First-principles data

## fcc Cu(100) with one adsorbed S atom per cell, 102 Å² surface cell
LAK + Boltzmann transport results
remark: the same calculation in r2SCAN missed its lab check
diffuseness 1 - p of electron scattering (share of drift momentum lost, 0 if specular): 0.386
added resistivity times thickness per surface of a thick film: 4.40 μΩ cm nm
diffuse-scattering cross-section per defect: 38.7 Å²
rise in resistivity times thickness over the clean surface's, scaled to one defect per nm²: 4.42 μΩ cm nm